* Al2PSb (R3m, No. 160), (11-20)-oriented surface, t_film = 16.6 Å: DFT (PBEsol) ionisation energy 4.78 eV
* TaNbAl6 (C2/m, No. 12), (010)-oriented surface, t_film = 7.7 Å: DFT (PBE) electronic density of states near the Fermi level (within about 0.2 eV) 0.579 states/eV per atom
* Ga8Te4Se3S (P3m1, No. 156), Zn_{Ga} center (site 7 of 8), with 12.5% zinc: PBE+D3(BJ) theoretical gap between the highest occupied and lowest unoccupied levels 0.000 eV
* GST124, nanosheet: PW91 electron affinity (EA) 4.21 eV
* GeSiO4 (P21/c, No. 14), (001)-oriented surface, t_film = 7.0 Å: DFT (PBEsol) electron affinity (EA) 4.37 eV
* AgCuIn4 (I422, No. 97): revPBE electronic density of states near the Fermi level (within about 0.2 eV) 0.373 states/eV per atom
* WN, (11-20) film, about 7 Å thick: vdW-DF-cx work function φ 4.36 eV
* ScBi2GaO6 (R3, No. 146), Cd_{Bi} center (site 1 of 2), substitution level 1/8: DFT (LDA) (remark: doubtful: it includes the strain energy of another functional's geometry) energy of substitution 1.50 eV